Y2Rh2Ag (No. 127); r²SCAN; states at the Fermi level 0.52 per eV per atom